First-principles data

We ran PBE+SOC on rock-salt TiC (space group Fm-3m) and found that its N(E) within ~0.2 eV of EF is 0.148 states/eV per atom.
We ran DFT-PBEsol on CaCu5-type LaCo5 (under an applied pressure of 9 GPa) and found that its volume strain εV is -5.282 %.
When tetragonal PbSiGe2 (space group P-4m2, #115) is calculated with DFT (LDA) (remark: doubtful), the N(E) within ~0.2 eV of EF is 0.091 states/eV per atom.
We ran DFT-r2SCAN on Heusler Co2MnGa (space group Fm-3m) and found that its average volume per atom is 11.5 Å³/atom.